slab model of the orthorhombic Pca21 HfO₂ (010) surface (free-standing, 6 cation layers), polar axis: c, adsorbate: O as peroxide, atoms added per face per cell: 1, cell area: 26 Å²; one-shot HSE06 on r2SCAN+rVV10 orbitals and geometries (remark: not checked against measurements; the k-mesh can miss a band edge); mean IE of the two faces: 8.21 eV; electron affinity averaged over both surfaces: 2.40 eV; calculated Eg (counting any surface states): 5.81 eV